Simulation summary

When tetragonal Eu3Bi2S4F4 [No. 139] is calculated with r2SCAN+rVV10, the 5d orbital population per Eu atom (occupied states) is 0.9, the Eu 5d-band center vs. EF (occupied states) is -5.59 eV, the 4f orbital population per Eu atom (occupied states) is 6.7, the Eu 4f-band center vs. EF (occupied states) is -0.36 eV, the 6s orbital population per Bi atom (occupied states) is 1.9 and the Bi 6s-band center vs. EF (occupied states) is -11.38 eV.
When AgNiTiS3 [P21/m] is calculated with DFT-r2SCAN, the 3p orbital population per S atom (occupied states) is 4.7 and the S 3p-band center vs. EF (occupied states) is -3.79 eV.
We ran DFT-r2SCAN on orthorhombic La6In5Sn [No. 71] and found that its 5p orbital population per In atom (occupied states) is 1.9, its In 5p-band center vs. EF (occupied states) is -1.62 eV, its 5s orbital population per Sn atom (occupied states) is 1.4, its Sn 5s-band center vs. EF (occupied states) is -7.35 eV, its 5p orbital population per Sn atom (occupied states) is 2.7 and its Sn 5p-band center vs. EF (occupied states) is -2.01 eV.
We ran DFT-r2SCAN on orthorhombic HfZrSi2 [No. 38] and found that its 5d orbital population per Hf atom (occupied states) is 3.3, its Hf 5d-band center vs. EF (occupied states) is -2.70 eV, its 4d orbital population per Zr atom (occupied states) is 3.3, its Zr 4d-band center vs. EF (occupied states) is -2.58 eV, its 3p orbital population per Si atom (occupied states) is 2.9 and its Si 3p-band center vs. EF (occupied states) is -4.13 eV.
We ran DFT-r2SCAN on CuIn5S8 thiospinel and found that its 3d orbital population per Cu atom (occupied states) is 9.8, its normalized first moment of the occupied Cu 3d projected density of states about the VBM is -1.07 eV, its 5s orbital population per In atom (occupied states) is 0.9, its normalized first moment of the occupied In 5s projected density of states about the VBM is -6.55 eV, its 5p orbital population per In atom (occupied states) is 1.5 and its 3p orbital population per S atom (occupied states) is 4.7.
When MgAuIn [P-62m] is calculated with DFT-r2SCAN, the 5d orbital population per Au atom (occupied states) is 9.7, the Au 5d-band center vs. EF (occupied states) is -5.21 eV, the 5s orbital population per In atom (occupied states) is 1.5, the In 5s-band center vs. EF (occupied states) is -5.81 eV, the 5p orbital population per In atom (occupied states) is 2.8 and the In 5p-band center vs. EF (occupied states) is -3.35 eV.
When La6Zn2Ga [Fmmm] is calculated with DFT-r2SCAN, the 4s orbital population per Ga atom (occupied states) is 1.2, the Ga 4s-band center vs. EF (occupied states) is -6.01 eV, the 4p orbital population per Ga atom (occupied states) is 2.0 and the Ga 4p-band center vs. EF (occupied states) is -1.52 eV.
We ran DFT-r2SCAN on La6IrSn2 [P-62m] and found that its 5s orbital population per Sn atom (occupied states) is 1.4, its Sn 5s-band center vs. EF (occupied states) is -6.95 eV, its 5p orbital population per Sn atom (occupied states) is 2.9 and its Sn 5p-band center vs. EF (occupied states) is -1.60 eV.